Computed values

Formula	Case	Method	Remark	PE vs. resting slab + distant projectile [eV]
initially bare Si(100), with buckled dimers (p(2×2)), after adding 13.5 F per nm²	one impact of a neutral 50 eV Ar atom, incident along the normal, on a line that passes 1.99 Å from F 0.9 Å above the top and 1.23 Å from F 0.2 Å below the top, slab at 0 K, at the moment of the greatest force on the projectile	PBEsol on r²SCAN geometries	not checked against measurements; one trajectory, not a mean	8.47